Calculated properties

1. delafossite LaCuO2 in R-3m: r2SCAN+rVV10 net moment 0.00 μB per atom
2. RbNa3Pd2C4 in P21/m: r2SCAN+rVV10 density 3.54 g/cm³, cohesive energy 4.38 eV/atom
3. trigonal GaInMnS4 in P3m1, no. 156: r2SCAN density 3.94 g/cm³, energy above competing phases 89 meV/atom, cohesive energy 3.71 eV/atom, states at Fermi level 0.14 per eV per atom
4. monoclinic Hg4AgO4F in C2/c, no. 15: r2SCAN+rVV10 calculated band gap 1.12 eV
5. Zn7Ga11Sn7P25 in P1: r2SCAN energy of formation -0.38 eV per atom
6. CeAuIn in P-62m: PBE bulk modulus 67 GPa
7. monoclinic CaO6Br in P21/m, no. 11: r2SCAN density 2.66 g/cm³, energy above competing phases 178 meV/atom, cohesive energy 3.24 eV/atom
8. tetragonal PtNa2H3 in P4/mmm, no. 123: HSE06 volume 15.4 Å³ per atom
9. NaCdMoF6 in P312: r2SCAN energy of formation -2.63 eV per atom
10. monoclinic Au2AgK3Sb2 in C2/m, no. 12: r2SCAN energy of formation -0.52 eV per atom
11. orthorhombic FeNa2Cl4 in Pbam, no. 55: r2SCAN+U largest atomic moment 3.61 μB, magnetisation 0.00 T, lead of parallel spins over the best other order -1 meV per magnetic atom
12. La2MgAl in Fm-3m: r2SCAN density 4.67 g/cm³, energy above competing phases 24 meV/atom, cohesive energy 3.56 eV/atom, states at Fermi level 0.74 per eV per atom
13. MnCl2 in P-1, element: Mn: r2SCAN+U+V mean U by linear response in r2SCAN 4.40 eV, mean V to the ligands by linear response in r2SCAN 0.09 eV
14. trigonal V4TiO6 in P-31m, no. 162: r2SCAN+U net moment 0.00 μB per atom
15. monoclinic NaKSO4 in Cc, no. 9: HSE06 net moment 0.00 μB per atom
16. monoclinic VCrCuO5 in C2/c, no. 15: r2SCAN+U largest atomic moment 2.36 μB, magnetisation 0.00 T, lead of parallel spins over the best other order -4 meV per magnetic atom